Computed values

1. MoCuO4-III: HSE12 (remark: not the ground state) total magnetic moment per atom 0.17 Bohr magnetons per atom
2. LaK2RbBr6 [R3]: WC (remark: doubtful: it includes the strain energy of another functional's geometry) formation energy per atom -1.97 eV per atom
3. Zn2SrSi2N [Fmmm]: HSE06 hybrid DFT theoretical energy band gap 0.00 eV
4. RhLaMgSi2 [I-4m2]: r2SCAN meta-GGA (remark: doubtful) direction-averaged ω_p 3.457 eV, intraband plasma frequency ω_p (E ∥ ab) 3.436 eV
5. K2InGaS4 [I-4]: optB88-vdW directionally averaged hole effective mass (harmonic mean) 0.775 m0
6. Zn4SSe3 [R3m]: HSE06 hybrid DFT theoretical E_g (direct) 2.491 eV
7. cubic perovskite TaRbO3: DFT-LDA (remark: without LO-TO splitting) highest optical phonon frequency at Γ 510 cm⁻¹
8. Zn2Mg3S3Se2 [R3m]: HSE06 hybrid DFT theoretical E_g (direct) 3.121 eV, directionally averaged hole effective mass (harmonic mean) 0.472 m0
9. CaSrGe [F-43m], on the lattice of SrCaSi: r2SCAN meta-GGA theoretical energy band gap 0.68 eV
10. SnHfS2Se2 [Cm], -4.5% uniaxial strain along [001], other dimensions held: GAM D(E) averaged from about 0.2 eV below to about 0.2 eV above E_F 0.088 states/eV per atom
11. GaScB2N4 [Cmmm]: r2SCAN meta-GGA formation energy per atom 0.29 eV per atom
12. In2S3 [Imm2]: HSE06 hybrid DFT theoretical E_g (direct) 1.955 eV [experiment: In2S3 (β, I41/amd): smallest direct gap 2.0 eV (300 K, optical)]
13. InScN2 [Pmmn]: HSE12 theoretical energy band gap 3.25 eV
14. Zn3Pt2Mg [P6/mmm]: HSE06 hybrid DFT average volume per atom 16.4 Å^3/atom
15. K2LiScI2Br4 [I4/m], -1.5% biaxial strain in the (110) plane: r2SCAN+rVV10 elastic strain energy 1.831 meV per atom, mean biaxial stress (tension positive) -0.648 GPa
16. Ag3Au [I4/mmm], -3% biaxial strain in the (001) plane: r2SCAN meta-GGA perpendicular strain ε_⊥ along the (001) normal 4.418 %